Calculated properties

Formula; System; Functional; Remark; Decimal logarithm of the equilibrium constant K at 25 °C
aqueous equilibrium [TeO(OH)5]⁻ + C6H8O7 ⇌ [Te(C6H5O7)(OH)4]⁻ + 2 H2O; ligand, in any protonation state: citrate; ωB97M-V/C-PCM//B3LYP-D4 with no outer waters; not checked against measurements, and ωB97M-V/SMD's mean absolute error on binding constants is 8.1 log units; 7.6
reaction [ZrF(OH)(H2O)6]²⁺ + HF ⇌ [ZrF2(H2O)6]²⁺ + H2O in aqueous solution; -; PBE0-D3(BJ)/SMD//B3LYP-D4 with 12 explicit outer waters; not checked against measurements, and ωB97M-V/SMD's mean absolute error on binding constants is 1.8 log units; 7.7
association equilibrium [MoO4]²⁻ + C2H4O2 ⇄ [MoO3(C2H3O2)(OH)]²⁻ in aqueous medium; ligand, in any protonation state: acetate; r²SCAN-D4/SMD//B3LYP-D4 with 12 explicit outer waters; "not checked against measurements, and ωB97M-V/SMD's mean absolute error on binding constants is 1.8 log units; a species often fell apart among outer waters"; -3.1
reaction [TiF5(OH)]²⁻ + HF ⇌ [TiF6]²⁻ + H2O in aqueous solution; -; DLPNO-CCSD(T)/CBS//B3LYP-D4 plus ωB97M-V/SMD solvation with no outer waters; not checked against measurements, and ωB97M-V/SMD's mean absolute error on binding constants is 8.1 log units; 10.6